Q: What does r²SCAN with HSE06 band edges give for a Sb dopant on a La site in rhombohedral perovskite LaAlO₃ (remark: r2SCAN misplaces the host's 4f levels; the host's gap may be too narrow)?
A: The transition level (+2/0) above Ev is 1.39 eV and the transition level (+2/0) below Ec is 3.93 eV.

Q: What does DFT-HSE06 give for free-standing ML SnO containing a same-plane V_OV_O divacancy (remark: such values missed their lab check)?
A: The double acceptor level (-1/-2) above Ev is 3.29 eV, the double acceptor level (-1/-2) below Ec is 0.70 eV and the (-1/-2) charge transition level relative to the vacuum level is -2.81 eV.

Q: What does r²SCAN+rVV10 give for N substitutional at the S site of freestanding single-layer 2H-MoS₂ (remark: such values missed their lab check)?
A: The donor level (+1/0) above Ev is -0.10 eV, the donor level (+1/0) below Ec is 1.87 eV, the (+1/0) charge transition level relative to the vacuum level is -6.26 eV, the acceptor level (0/-1) above Ev is 0.92 eV, the acceptor level (0/-1) below Ec is 0.84 eV and the (0/-1) charge transition level relative to the vacuum level is -5.24 eV.

Q: What does r²SCAN with HSE06 band edges give for a Ta dopant on an Al site in ScAl₇N₈ in Cm, No. 8 (alloy with ordered site occupancy, 2a crystallographic site with 4 adjacent nitrogen atoms, 1.91 Å away on average) (remark: spin-orbit coupling matters here, and is left out; less sure for a partly filled d or f shell; the host's gap may be too narrow)?
A: The double donor level (+2/+1) above Ev is 3.36 eV, the double donor level (+2/+1) below Ec is 1.99 eV, the donor level (+1/0) above Ev is 3.94 eV, the donor level (+1/0) below Ec is 1.41 eV, the acceptor level (0/-1) above Ev is 4.71 eV and the acceptor level (0/-1) below Ec is 0.64 eV.

Q: What does DD-RSH-CAM give for interstitial B in rhombohedral Sb2Te3 in R-3m (remark: an unsure finite-size correction; a charge may not be stable; a lower state may be missing; spin-orbit coupling matters here, and is left out; this method missed its lab check)?
A: The transition level (+3/+1) above Ev is 0.01 eV and the transition level (+3/+1) below Ec is 0.27 eV.

Q: What does dielectric-dependent range-separated hybrid r²SCAN give for Au_ads on free-standing monolayer puckered GeS (remark: such values missed their lab check)?
A: The donor level (+1/0) above Ev is 1.61 eV, the donor level (+1/0) below Ec is 1.85 eV, the (+1/0) charge transition level relative to the vacuum level is -4.53 eV, the acceptor level (0/-1) above Ev is 2.08 eV, the acceptor level (0/-1) below Ec is 1.38 eV and the (0/-1) charge transition level relative to the vacuum level is -4.06 eV.

Task: estimate the DD-r²SCAN result for F on O's site next to Mg on In's site in bixbyite In2O3 in Ia-3 (in its lowest form at each charge) (remark: not checked against measurements).
Answer: donor level (+1/0) above Ev 0.85 eV, pressure coefficient of the (+1/0) charge transition level with respect to the valence band edge -12 meV/GPa and pressure coefficient of EC − ε(+1/0) 47 meV/GPa

Task: estimate the DD-r²SCAN result for Sn on Si's site next to interstitial C in diamond cubic Si in Fd-3m (in its lowest form at each charge).
Answer: acceptor level (0/-1) above Ev 0.97 eV, pressure coefficient of the (0/-1) charge transition level with respect to the valence band edge -7 meV/GPa and pressure coefficient of EC − ε(0/-1) -10 meV/GPa

Task: estimate the DFT-HSE06 result for a Nb dopant on a Si site in sinoite (Si₂ON₂) (remark: less sure for a partly filled d or f shell; a charge may not be stable; the carriers may be the host's own; the host's gap may be too narrow; this method missed its lab check).
Answer: triple acceptor level (-2/-3) above Ev 6.41 eV and triple acceptor level (-2/-3) below Ec 0.19 eV

Task: estimate the r²SCAN with HSE06 band edges + a hydrogenic model with r²SCAN's band mass result for interstitial Al in β-MoSi2 in P6222 (remark: an unsure finite-size correction; a lower state may be missing; the guest may have taken a host atom's site; this method missed its lab check).
Answer: donor level (+1/0) above Ev 0.54 eV and donor level (+1/0) below Ec 0.00 eV

Q: What does r²SCAN+rVV10 give for interstitial C inside the layer in free-standing monolayer 1T-HfS2 (remark: the same atoms are lower as another defect; one charge is never the lowest in HSE06 (negative U); such values missed their lab check)?
A: The double donor level (+2/+1) above Ev is 0.47 eV, the double donor level (+2/+1) below Ec is 1.16 eV, the (+2/+1) charge transition level relative to the vacuum level is -6.24 eV, the donor level (+1/0) above Ev is 0.45 eV, the donor level (+1/0) below Ec is 1.17 eV and the (+1/0) charge transition level relative to the vacuum level is -6.26 eV.

Q: What does DFT-r2SCAN give for an O vacancy in MgO in Fm-3m, No. 225 (ground-state configuration in each charge state) (remark: not checked against measurements)?
A: The double donor level (+2/+1) above Ev is 1.78 eV, the pressure coefficient of the (+2/+1) charge transition level with respect to the valence band edge is -24 meV/GPa and the pressure coefficient of EC − ε(+2/+1) is 85 meV/GPa.

Task: estimate the DFT-HSE06 result for a Ti dopant on a Ga site in hexagonal GaN (remark: less sure for a partly filled d or f shell; the host's gap may be too narrow; this method missed its lab check).
Answer: donor level (+1/0) above Ev 2.99 eV and donor level (+1/0) below Ec 0.22 eV

Task: estimate the DD-r²SCAN result for a vacancy of In next to a vacancy of O in InGaZnO4 in P2/m (with its cations ordered, on the In site with 6 O neighbours at a mean 2.19 Å and the O site with 3 In + 1 Zn neighbours at a mean 2.12 Å, net spin 2 μB at charge +1 and 1 μB at charge 0) (remark: one charge is never the lowest (negative U)).
Answer: donor level (+1/0) above Ev 1.09 eV and donor level (+1/0) below Ec 2.99 eV

Task: estimate the DFT-HSE06 result for freestanding monolayer 2H-MoSe₂ with CH at the Se site (remark: such values missed their lab check).
Answer: acceptor level (0/-1) above Ev 0.49 eV, acceptor level (0/-1) below Ec 1.49 eV and (0/-1) charge transition level relative to the vacuum level -5.24 eV

Task: estimate the r²SCAN with HSE06 band edges result for a vanadium dopant on a Ge site in GeSi₃ in P-4m2, No. 115 (alloy with an ordered atomic arrangement) (remark: less sure for a partly filled d or f shell; this method missed its lab check).
Answer: acceptor level (0/-1) above Ev 0.21 eV and acceptor level (0/-1) below Ec 0.71 eV

Task: estimate the G0W0@r²SCAN + r²SCAN relaxation energies result for a Nb dopant on an In site in InAl₇N₈ in Cm, No. 8 (alloy with an ordered atomic arrangement) (remark: less sure for a partly filled d or f shell; the host's gap may be too narrow; not converged with the cell's size; not checked against measurements).
Answer: double donor level (+2/+1) above Ev 3.08 eV

Q: What does DFT-r2SCAN give for a Ta dopant on an Al site in 2H-AlN (ground-state configuration in each charge state) (remark: not checked against measurements)?
A: The double donor level (+2/+1) above Ev is 2.84 eV, the pressure coefficient of the (+2/+1) charge transition level with respect to the valence band edge is -1 meV/GPa and the pressure coefficient of EC − ε(+2/+1) is 44 meV/GPa.

Task: estimate the r²SCAN+rVV10 with HSE06 band edges result for a P dopant on a Ge site in cristobalite-like GeSe₂ in I-42d, No. 122 (remark: this method missed its lab check).
Answer: transition level (+1/-1) above Ev 1.47 eV and transition level (+1/-1) below Ec 0.91 eV

Q: What does DFT-HSE06 give for a C dopant on a Hf site in HfZrO₄ in P2₁, No. 4 (alloy with an ordered atomic arrangement) (remark: the host's gap may be too narrow)?
A: The transition level (0/-2) above Ev is 4.30 eV, the transition level (0/-2) below Ec is 1.44 eV, the transition level (-2/-4) above Ev is 4.93 eV and the transition level (-2/-4) below Ec is 0.82 eV.

Task: estimate the G0W0@r²SCAN + r²SCAN+rVV10 relaxation energies result for the Cl interstitial in In₄AsP₃ in P-43m, No. 215 (alloy with an ordered atomic arrangement) (remark: a lower state may be missing; not converged with the cell's size; not checked against measurements).
Answer: transition level (+1/-1) above Ev 0.91 eV

Task: estimate the dielectric-dependent range-separated hybrid r²SCAN result for an adatom of Sb on free-standing monolayer 1T-HfSe2 (remark: such values missed their lab check).
Answer: double donor level (+2/+1) above Ev 0.60 eV, double donor level (+2/+1) below Ec 1.46 eV, (+2/+1) charge transition level relative to the vacuum level -5.90 eV, donor level (+1/0) above Ev 1.15 eV, donor level (+1/0) below Ec 0.91 eV and (+1/0) charge transition level relative to the vacuum level -5.34 eV

Q: What does rev-vdW-DF2 give for Zn on Ga's site in free-standing monolayer GaTe (remark: such values missed their lab check)?
A: The donor level (+1/0) above Ev is -0.13 eV, the donor level (+1/0) below Ec is 1.58 eV, the (+1/0) charge transition level relative to the vacuum level is -5.63 eV, the acceptor level (0/-1) above Ev is 0.59 eV, the acceptor level (0/-1) below Ec is 0.86 eV and the (0/-1) charge transition level relative to the vacuum level is -4.91 eV.

Task: estimate the DFT-HSE06 result for Sb on Al's site in α-Al2O3 in R-3c (net spin 1 μB at charge +1 and 0 μB at charge 0) (remark: one charge is never the lowest (negative U)).
Answer: donor level (+1/0) above Ev 4.06 eV and donor level (+1/0) below Ec 4.06 eV